Calculated properties

We ran binary-encounter-Bethe (BEB) theory on G0W0 levels//ωB97X-D3(BJ) on gaseous SbMe3 (name: trimethylantimony) (remark: not checked against measurements) and found that its total EI cross section (70 eV) is 15.0 Å², its total EI cross section (100 eV) is 14.1 Å², its total EI cross section (200 eV) is 10.7 Å², its total EI cross section (500 eV) is 6.03 Å² and its total EI cross section (1000 eV) is 3.59 Å².
We ran ωB97M-V//ωB97X-D3(BJ) on ZrF4 + SiH2Cl2 → ZrHF3 + SiHCl2F (gas-phase ligand exchange) (remark: not checked against measurements) and found that its singlet TS enthalpy at 298 K with respect to the isolated reactants (step 1 of 2) is 65.8 kJ/mol.
When one NH3 molecule in amorphous SiOₓ with x = 1.75 (modelled as Si40O70) (at one cell's bottleneck, in a ring of 7 Si and 6 O atoms, centred 2.39 Å from the nearest atom of the undisturbed glass, closest contact H to O 2.02 Å) is calculated with r2SCAN+rVV10 (remark: the glass is a bond-switching model), the length of the jump through the saddle point is 4.7 Å, the maximum net host-atom displacement Δr_max for the jump is 0.3 Å, the activation energy for that single hop out of the shallower well (coarser computational settings) is 0.65 eV and the diffusion barrier of that individual hop from its more stable site, with coarser settings is 1.00 eV.
We ran RPBE on Sb-substituted Si site at the tetragonal MoSi2(110)–bcc Ta(110) coincidence-lattice interface (1 solute per 1.06 nm², 3:7 surface unit cell match, twist angle 24.7°, Ta strain 1.4% and -3.1%) (remark: the same calculation in r2SCAN missed its lab check; an idealized interface, with no sites tried inside the Ta; the conductor would break within itself first) and found that its ΔW_sep per solute atom (Rice-Wang), solute on the Ta fracture surface, negative for embrittlement is -2.50 eV.